* Ti2Au (I4/mmm), (001) surface, 5.6 Å film: hybrid DFT (HSE06) density of states within about 0.2 eV of the Fermi level 1.836 states/eV per atom
* AlIr4 (#87), (101) surface, 9.7 Å film: DFT (r2SCAN) density of states within about 0.2 eV of the Fermi level 0.827 states/eV per atom